Simulation summary

In experiments on Ni3Mn (Pm-3m), the saturation moment per atom is 1.02 μB (atomically ordered). At the r2SCAN meta-GGA level, L12 Ni3Mn in Pm-3m, cubic shows a net magnetization of 1.39 μ_B/atom.
At the PBEsol+SOC level, CoSi2N2S2 in C2/m, monoclinic (under 2 GPa pressure) shows a net magnetization of 0.14 μ_B/atom.
According to r²SCAN+rVV10, GeVTe3 in R-3, rhombohedral (at the lattice parameters of GeCrTe3) has a net magnetization of 0.40 μ_B/atom.
At the TPSS level, TiFeCoGa in F-43m, cubic (at the lattice parameters of TiFeCoAl) shows a net magnetization of 0.00 μ_B/atom.
At the PBEsol+SOC level, GdScO2 in R-3m, rhombohedral (under 12 GPa pressure) shows a net magnetization of 1.73 μ_B/atom.
At the DFT (PBEsol) level, FeAgNi in I4mm, tetragonal (at the lattice parameters of FeRhNi) shows a net magnetization of 1.05 μ_B/atom.
According to N12-SX, RuAgO4 in I-4, tetragonal has a net magnetization of 0.17 μ_B/atom.
At the rev-vdW-DF2 level, AgFeI4 in I-4, tetragonal (remark: not the ground state) shows a net magnetization of 0.83 μ_B/atom.
In the lab, CrO2 (P42/mnm) shows a saturation moment per atom of 0.677 μB (0 K). According to r²SCAN+SOC, fluorite-type CrO2 in Fm-3m, cubic has a net magnetization of 0.67 μ_B/atom.
According to HSE06 hybrid DFT, MoWF10 in P-1 has a net magnetization of 0.17 μ_B/atom.
According to r²SCAN+rVV10, CoFCl in P21/m, monoclinic has a net magnetization of 1.00 μ_B/atom.
At the PBEsol+SOC level, MnSnF6 in P-1, triclinic (remark: not the ground state) shows a net magnetization of 0.62 μ_B/atom.